First-principles data

formula  system  method  remark  σ_peak (O K-edge absorption, 1st of 3 peaks) [Mb]  cross section at the 2nd of 3 maxima in the O K-edge NEXAFS [Mb]  oxygen K-edge X-ray absorption cross section at peak 3 of 3 [Mb]
amorphous InGaZnO4 (a-InGaZnO4)  O atom (of a hydroxyl; neighbours Ga at 1.96 Å (which has 5 O), Zn at 2.12 Å (4 O), In at 2.40 Å (5 O); H at 0.996 Å; 1.0 Å from the defect) at interstitial H (charge +1; as a hydroxyl; nearest metals Ga at 2.5 Å, Zn at 2.6 Å, Zn at 2.7 Å, In at 2.7 Å and Zn at 3.1 Å), spectral broadening 1 eV, measured ZnO peak used as the energy calibration standard  r2SCAN with half a core hole  not checked against measurements; a learned potential made the glass  0.93  1.48  0.53